DFT results

| Formula | System | Functional | Remark | Initial-state zinc 1s core-electron binding energy minus its mean value in the film without defects [eV] | Change in the atom's initial-state Zn 1s binding energy on introducing the defect [eV] |
|---|---|---|---|---|---|
| InGaZnO₄ (amorphous) | Zn atom (bonded to 4 O; 3.60 Å from the defect) at an O vacancy holding two H (charge 0; as two H on metals; the missing O was bonded to 1 Ga and 2 Zn; nearest metals Zn at 1.5 Å, Zn at 2.7 Å, Zn at 2.8 Å, Zn at 3.5 Å and Ga at 3.5 Å) | DFT-r2SCAN | not checked against measurements; a learned potential made the glass; the structure isn't a minimum in HSE06; includes a lasting rearrangement of the glass; with the core hole its sign may differ | 0.24 | 0.05 |